Calculated properties

Formula  System  Method  Remark  Result
amorphous InGaZnO_x (In/Ga/Zn molar ratio 5/1/3)  O atom (bonded to 3 In and 1 Zn at 1.98 to 2.22 Å), melt-quench model no. 3, without defects  r2SCAN meta-GGA  such values missed their lab check; a learned potential made the glass  C_Q(¹⁷O) 1.74 MHz; η_Q 0.56
the aqueous cleavage of the Si-C bond of SiF3-CH3 (a cluster model of a low-k organosilicate) by F⁻  1 further explicit water, etchant at 1 mol/L, associative path  DLPNO-CCSD(T)/CBS//B3LYP-D4 plus ωB97M-V/SMD solvation  this method missed its lab check; the vibrations don't confirm a saddle; with so few waters the separated reactants lie too high, so the etchant seems too reactive  ΔG‡(TS2) with respect to the separated reactants for Si–O bond formation at 25 °C -8.6 kJ mol⁻¹